DFT results

polar Pca2₁ phase of HfO2 with 6.25 cat.% Sr and compensating vacancies on 3.12% of O sites, -2% biaxially strained (001) film, disorder represented by a single Hf30Sr2O62 SQS, concerted polarization flip along the tetragonal pathway / r²SCAN+rVV10 (remark: not checked against measurements; the tetragonal structure is distorted) / ferroelectric switching energy barrier 80.8 meV per formula unit / reaction energy of polarization switching, E_final − E_initial, without dopant rearrangement 80.2 meV per formula unit / c-axis spontaneous polarization, half the polarization change on switching 45.6 μC/cm2
polar Pca2₁ phase of Hf0.5Zr0.5O2 with 3.12 cat.% Zn and compensating vacancies on 1.56% of O sites, Zr16Hf15ZnO63 SQS (one configuration), (001) film strained biaxially by 0%, collective polarization reversal, anions crossing the cation planes, Pbcm-mediated / r²SCAN+rVV10 (remark: not checked against measurements) / ferroelectric switching energy barrier 143.5 meV per formula unit / reaction energy of polarization switching, E_final − E_initial, without dopant rearrangement 0.8 meV per formula unit / c-axis spontaneous polarization, half the polarization change on switching 66.5 μC/cm2
polar Pca2₁ phase of Hf0.5Zr0.5O2 with 6.25 cat.% Mg and compensating vacancies on 3.12% of O sites, biaxially strained (+2%) (001) film, single Hf15Zr15Mg2O62 SQS, coherent polarization reversal by exchange of the polar and nonpolar spacer layers / DFT-LDA (remark: not checked against measurements) / ferroelectric switching energy barrier 42.4 meV per formula unit / reaction energy of polarization switching, E_final − E_initial, without dopant rearrangement 30.9 meV per formula unit / c-axis spontaneous polarization, half the polarization change on switching 43.8 μC/cm2
wurtzite AlN with 8.33% Y on the cation sublattice, ε = -2% (biaxial), (0001) film, Al44Y4N48 SQS supercell, collective wurtzite-to-wurtzite inversion via the layered-hexagonal geometry / r²SCAN (remark: not checked against measurements) / ferroelectric switching energy barrier 567.0 meV per formula unit / reaction energy of polarization switching, E_final − E_initial, without dopant rearrangement 0.7 meV per formula unit
polar Pca2₁ HfO2 with anion-site N at 3.12% and charge-compensating O vacancies at 1.56% of the O sites, (111) thin film, ε_biaxial = -2%, Hf32O61N2 supercell, coherent switching by interchange of the polar and spacer layers / HSE06 on r²SCAN+rVV10 geometries (remark: not checked against measurements) / ferroelectric switching energy barrier 65.8 meV per formula unit
polar o-Hf0.75Zr0.25O2 with 3.12% of the cations replaced by Ge, stress-free, single Hf23Zr8GeO64 special quasirandom structure, lowest-barrier path found without constraints for polarization reversal in 32 formula units / r²SCAN+rVV10 (remark: not checked against measurements) / ferroelectric switching energy barrier 40.0 meV per formula unit
polar orthorhombic (Pca21) Hf0.5Zr0.5O2 with Y on 12.5% of the cation sites and Mo on 6.25% of the cation sites, stress-free, one quasi-random Hf13Zr13Y4Mo2O64 cell, uniform polarization reversal through the tetragonal structure / r²SCAN (remark: not checked against measurements; the tetragonal structure is distorted) / ferroelectric switching energy barrier 22.5 meV per formula unit / reaction energy of polarization switching, E_final − E_initial, without dopant rearrangement 1.6 meV per formula unit / c-axis spontaneous polarization, half the polarization change on switching 42.8 μC/cm2
polar Pca2₁ phase of HfO2 with 6.25 cat.% Gd and compensating vacancies on 1.56% of O sites, biaxially strained (-1%) (111) film, single Hf30Gd2O63 SQS, coherent polarization reversal by exchange of the polar and nonpolar spacer layers / GGA-PBEsol (remark: not checked against measurements) / ferroelectric switching energy barrier 61.9 meV per formula unit / reaction energy of polarization switching, E_final − E_initial, without dopant rearrangement 19.2 meV per formula unit / c-axis spontaneous polarization, half the polarization change on switching 51.7 μC/cm2